Crystal, Space group, Case, Theory, Remark, m_e* [m_e]
trigonal Ca2PF, P-3m1, -, r2SCAN, -, 0.28
monoclinic GeSi3O8, C2, -, PBE+D3(BJ), -, 0.58
demicheleite-(Br) (bismuth thiobromide), -, "under uniaxial strain of +2.4% in the [001] direction, other dimensions fixed", PBE+D3(BJ), -, 0.39
rhombohedral In3Al4P3As4, R3m, P = 1.5 GPa, PBE+D3(BJ), -, 0.37
Cs2SnGeBr3Cl3, Pmmm, +3% biaxial strain in the (001) plane, PBEsol, doubtful: the gap is so narrow that the bands may be inverted, 0.09
K3Cl2Br, P-3m1, +2% biaxial strain in the (0001) plane, PBEsol, -, 0.36
hexagonal InGaS2, P63mc, -, PBE+D3(BJ), -, 0.17
monoclinic Pb4SSeTe2, C2/m, "under uniaxial strain of +1.5% in the [100] direction, other dimensions fixed", LDA, doubtful: the gap is so narrow that the bands may be inverted, 0.12